Task: estimate the optB88-vdW on rev-vdW-DF2 geometries result for an ordered monolayer of the thiol C8H18S (R-SH → RS* + ½ H2, R = octyl) on bare Mo(110) (4.77 molecules per nm², 1 per cell) (remark: not checked against measurements).
Answer: reaction energy per molecule (from the uncoated surface and the gas, negative if favourable) -3.25 eV

Q: What does r2SCAN give for W migration by the vacancy mechanism in Ru (P63/mmc) (on Ru's site, paired with a vacancy of Ru)?
A: The Bader charge of W (in the lowest state) is 0.89 e, the magnetic moment of W (in the lowest state) is 0.0 μB, the relaxation volume (in the lowest state) is -2.1 Å³ and the shortest W-Ru distance (in the lowest state) is 2.63 Å.

Q: What does HSE06-D3(BJ)//r²SCAN+rVV10 give for the reaction SiH2Cl* + H* → SiH2* + HCl(g) (elimination from an adsorbed fragment; the group's Cl leaves with the other site's H) at two neighbouring atoms of a step's edge (Si-SiH2Cl and Si-H) on otherwise H-covered Si(001)-2×1 with unrebonded SB steps (4.73 nm² cell) (remark: not checked against measurements; the path's product lies well above the lowest)?
A: The reaction energy (to the separated products) is 3.33 eV, the reaction energy (to the adsorbed products, before desorption) is 2.87 eV and the desorption energy of the gaseous product is 0.47 eV.

Q: What does PBE0-D3(BJ)//ωB97X-D3(BJ) give for gaseous Ag(OH) (name: hydroxosilver) (remark: not checked against measurements)?
A: The vertical ionization energy is 9.07 eV, the adiabatic ionization energy is 8.85 eV, the vertical electron affinity is 1.07 eV, the adiabatic electron affinity is 1.15 eV and the anion vertical detachment energy is 1.22 eV.

Q: What does optB88-vdW//rev-vdW-DF2 give for the elementary step Al(CH3)2ClI* + * → Al(CH3)2I* + Cl* on Al3Ta(110) with Al termination (remark: the same calculation in rev-vdW-DF2 missed its lab check; an earlier saddle may be higher)?
A: The activation barrier from the adsorbed reactant is 0.55 eV.

Q: What does r²SCAN+rVV10 give for In,Nb co-doped antipolar orthorhombic Pbca ZrO2 with 6.25% In and 6.25% Nb on the cation sites (stress-free, one quasi-random Zr28In2Nb2O64 cell)?
A: The effective coordination number of O is 3.4 and the mean bond length of O is 2.141 Å.

Q: What does HSE06 on r²SCAN geometries give for the intrinsic SF on (111) in ZnS (F-43m) (with 10×10²⁰ free holes per cm³) (remark: not checked against measurements; the cell has little or no gap)?
A: The fault energy is 5.7 mJ/m².

Task: estimate the HSE06 on r²SCAN geometries result for an O atom (bonded to 1 In and 3 Zn; 3.78 Å from the defect) at interstitial H (charge -1; as a hydroxyl; nearest metals Zn at 2.3 Å, In at 2.6 Å, Ga at 2.7 Å, In at 2.8 Å and Ga at 2.8 Å) in amorphous In-Ga-Zn oxide (In:Ga:Zn = 1:1:4) (remark: such values missed their lab check; a learned potential made the glass; it may ionize in a larger cell; metals trap two of the electrons, and in HSE06 such forms are almost never as stable as charge +1).
Answer: quadrupole coupling C_Q of ¹⁷O 3.18 MHz